Computed values

crystal & system & functional & remark & ¹⁷O QCC (C_Q) [MHz] & EFG asymmetry parameter η \\
\hline
amorphous In-Zn oxide (In:Zn = 1:3) & O atom (bonded to 4 Zn; 3.45 Å from the defect) at an O vacancy (charge +2; the missing O was bonded to 1 In and 3 Zn; nearest metals Zn at 2.1 Å, Zn at 2.1 Å, In at 2.5 Å, Zn at 2.8 Å and In at 3.3 Å) & DFT-r2SCAN & such values missed their lab check; a learned potential made the glass & -1.80 & 0.79 \\